Compound, Space group, Case, Method, Remark, Result
triclinic HgZn2Cd2STe4, P1, -, DFT (PBEsol), -, volume 29.6 Å³ per atom
Zn7Se5Te2, R3m, -, HSE06 hybrid DFT, -, calculated band gap 1.51 eV
Co3Ga2Al, I4/mmm, I4/mmm order with 56% unlike pairs, r2SCAN meta-GGA, -, energy of formation -0.32 eV per atom
monoclinic SbAs5S3Se6, Cm, +1.5% uniaxial deformation along [100], r2SCAN+D3(BJ), -, volume 23.4 Å³ per atom
monoclinic Co2Ni3Pd3, P2/m, +2% uniaxial deformation along [010], DFT (PBEsol), -, net moment 0.82 μB per atom
tetragonal Cs2CrClBr5, I4mm, -, vdW-DF-cx, -, net moment 0.24 μB per atom
monoclinic Ag8Cu, C2/m, -, r2SCAN meta-GGA, -, energy of formation 0.04 eV per atom
tetragonal SrAgTeI, P4/nmm, -, PBEsol+D3(BJ), without LO-TO splitting, top optical phonon 147 cm⁻¹